First-principles data

We ran rev-vdW-DF2 on a single Ti-for-W substitution in a freestanding 2H-WSe2 monolayer strained in plane to ε_xx = ε_yy = +2% (remark: not checked against measurements) and found that its E_f(q = 0), μ_Ti = μ(hcp Ti), μ_W = μ(bcc W) is -0.86 eV.
When a single I atom adsorbed on a suspended 2H-MoSe2 monolayer is calculated with rev-vdW-DF2 (remark: not checked against measurements), the ΔE_f (q = 0, solid I reference) is 0.75 eV.
When Y_Mo+V_Te defect complex in free-standing 2H-MoTe2 single layer is calculated with r2SCAN+rVV10 (remark: a lower bound, as the guest's own compounds aren't counted; not checked against measurements), the E^f[D^0] at the Mo-rich limit, with hcp Y as the Y reservoir is 0.68 eV and the E^f[D^0] at the Te-rich limit, with hcp Y as the Y reservoir is 0.35 eV.